Task: estimate the r2SCAN result for Cr2 O5 Si1 (I41/amd, no. 141) (remark: the crystal is unstable).
Answer: −ΔE_rxn with H2O(s) 0.21 eV per molecule

Q: What does r2SCAN+U give for Be1 O4 V2 (I41/a, no. 88) (remark: the crystal is unstable)?
A: The −ΔE_rxn with H2O(s) is 0.68 eV per molecule.

Q: What does r2SCAN give for MgV2O4 (I41/amd) (species: ice, start: crystal)?
A: The −ΔE_rxn with H2O(s) is 0.13 eV per molecule and the first-step mass uptake from ice is 18.9 %.

Q: What does r2SCAN+U give for V2SiO5 (Fddd)?
A: The −ΔE_rxn with H2O(s) is 0.14 eV per molecule.